DFT results

| Crystal | System | Theory | Remark | Result |
|---|---|---|---|---|
| HfO2 (polar orthorhombic, No. 29) doped with Si and Sn on 3.12% and 3.12% of the cation sites respectively | zero stress, single Hf30SiSnO64 SQS cell, homogeneous polarization switching with polar and spacer layers interchanged | DFT-r2SCAN | not checked against measurements; another path to the same state is lower | ferroelectric switching energy barrier 30.0 meV per formula unit |
| polar orthorhombic (Pca21) HfO2 with Gd on 6.25% of the cation sites and compensating vacancies on 1.56% of the O sites | (001) film at +2% biaxial strain, one quasi-random Hf30Gd2O63 cell, lowest unconstrained path found for polarization reversal in 32 formula units | DFT-PBEsol | not checked against measurements; the path passes a structure below both polar states; its saddle is one of uniform reversal | ferroelectric switching energy barrier 10.8 meV per formula unit |
| anion-doped polar o-ZrO2 with 3.12% of the anion sites occupied by N and 1.56% of the O sites vacant as charge compensation | (111) orientation, 0% equibiaxial strain, Zr32O61N2 simulation cell, homogeneous P reversal via Pbcm, O traversing the metal-ion planes | DFT-PBEsol | not checked against measurements | ferroelectric switching energy barrier 148.7 meV per formula unit; energy difference between the reversed and initial states at fixed dopant positions 16.9 meV per formula unit; half the switched polarization along c 66.2 μC/cm2 |
| La–Y co-doped polar o-phase HfO2 (Pca2_1) with La on 3.12% and Y on 3.12% of cation sites, compensated by vacancies on 1.56% of O sites | zero pressure, single Hf30LaYO63 SQS realization, uniform (no nucleation or domain walls) switching through the tetragonal phase | DFT (LDA) | not checked against measurements; the tetragonal structure is distorted | ferroelectric switching energy barrier 63.8 meV per formula unit; energy difference between the reversed and initial states at fixed dopant positions 30.2 meV per formula unit; half the switched polarization along c 51.2 μC/cm2 |